According to DFT (r2SCAN), a neutral Y vacancy in CoOs3Si4Y2 (C222) has a vacancy-induced Δμ_tot of 0.00 μ_B.